{"formula": "Cl solute at the Σ9 (114)[1-10] STGB in fcc Ir", "case": "substituting for Ir, 3.19 solute atoms per nm²", "xc": "r2SCAN + Landauer transport", "remark": "this method missed its lab check on pure metals' clean boundaries; a lower structure may exist; may not be converged", "change in specific resistance relative to the clean grain boundary [fΩ m²]": 0.176, "resistance–area product (RA) [fΩ m²]": 0.726, "R̄ [%]": 59.8, "area-normalised Landauer conductance, G/A [×10¹⁵ S/m²]": 0.8239}